Computed values

crystal; system; method; remark; nearest-neighbor Ag-Al distance (charge state 0) [Å]
B3 aluminium antimonide; silver interstitial; r2SCAN+rVV10; this charge state isn't settled; 2.69